crystal  symmetry  theory  result
CuIn3Sb2Te2  P-4m2  r2SCAN+rVV10  theoretical density 5.84 g/cc; decomposition energy (negative if stable) 13 meV atom⁻¹; cohesion energy 3.09 eV atom⁻¹
CuGeAsTe  Pmn2₁  r2SCAN+rVV10  formation enthalpy -0.07 eV atom⁻¹